Calculations on an O atom (bonded to 1 In, 1 Ga and 2 Zn; 3.57 Å from the defect) at interstitial H (charge -1; as H on metal; nearest metals Zn at 1.6 Å, Zn at 2.6 Å, Ga at 2.7 Å, Zn at 3.1 Å and In at 3.1 Å) in InGaZnO4 in a low-density amorphous state at 5.24 g/cm³ with r²SCAN (remark: such values missed their lab check; a learned potential made the glass; usually not the lowest form at this charge) yield a quadrupole coupling C_Q of ¹⁷O of -2.65 MHz and a field-gradient asymmetry η of 0.17.